DFT results

Crystal & System & Method & Remark & Energy of the substitutional Ir above the most stable state of Ir there [eV] & Energy of the pair of substitutional Ir and a vacancy on Rh sites above the most stable state of Ir there [eV] \\
\hline
Ir diffusion along the coincidence interface between Rh (111) and the Al-terminated (0001) face of α-Al₂O₃ & coincidence-site match of 3:1 surface cells, θ = 30°, Al₂O₃ strain -2.2%, -2.2% & r²SCAN & this method missed its lab check; an idealized interface; the cell's two interfaces act on each other across the thin layer & 0.00 & 0.63 \\